DFT results

atomic fluorine overlayer on the Si/Ti-terminated (131) surface of C54-phase TiSi2 (a < b < c setting), 1.11 nm² surface supercell | RPBE//rev-vdW-DF2 (remark: not checked against measurements; the surface itself rearranges; at best metastable in rev-vdW-DF2) | mean formation energy per adsorbate (16.3 per nm², against F2(g)): -3.35 eV